adsorbed Ru monomer at a type-B step (triangular microfacet) on Ag(111)
functional: transition-state theory on r2SCAN+rVV10
remark: this method missed its lab check on barriers; the adatom is metastable, as it's lower once it enters or rearranges the surface; the prefactor is assumed, and may be tenfold off; only a scale, as the barrier is under 3 kT
step-down rate per path via exchange with a step-edge atom at 25 °C: 5.8e+11 s⁻¹
step-down rate per path via exchange with a step-edge atom at 100 °C: 7.2e+11 s⁻¹
step-down rate per path via exchange with a step-edge atom at 250 °C: 9.1e+11 s⁻¹
step-down rate per path via exchange with a step-edge atom at 400 °C: 1e+12 s⁻¹

adsorbed Zn monomer at a type-B step (triangular microfacet) on Au(111)
functional: transition-state theory on PBEsol with r2SCAN+rVV10's prefactor
remark: the same calculation in r2SCAN+rVV10 missed its lab check on barriers; the prefactor is assumed, and may be tenfold off; only a scale, as the barrier is under 3 kT
step-down rate per path via exchange with a step-edge atom at 400 °C: 9.6e+10 s⁻¹

adsorbed Pt monomer at a type-B step (triangular microfacet) on Ir(111)
functional: transition-state theory on PBEsol with r2SCAN+rVV10's prefactor
remark: the same calculation in r2SCAN+rVV10 missed its lab check on barriers; the prefactor is assumed, and may be tenfold off
step-down rate per path via exchange with a step-edge atom at 25 °C: 9.5e-06 s⁻¹
step-down rate per path via exchange with a step-edge atom at 100 °C: 0.028 s⁻¹
step-down rate per path via exchange with a step-edge atom at 250 °C: 250 s⁻¹
step-down rate per path via exchange with a step-edge atom at 400 °C: 38000 s⁻¹

adsorbed Pt monomer at a type-B step (triangular microfacet) on Al(111)
functional: transition-state theory on PBEsol with r2SCAN+rVV10's prefactor
remark: the same calculation in r2SCAN+rVV10 missed its lab check on barriers; the adatom is metastable, as it's lower once it enters or rearranges the surface; the prefactor is assumed, and may be tenfold off; only a scale, as the barrier is under 3 kT
step-down rate per path via exchange with a step-edge atom at 25 °C: 6.3e+11 s⁻¹
step-down rate per path via exchange with a step-edge atom at 100 °C: 8e+11 s⁻¹
step-down rate per path via exchange with a step-edge atom at 250 °C: 1.1e+12 s⁻¹
step-down rate per path via exchange with a step-edge atom at 400 °C: 1.3e+12 s⁻¹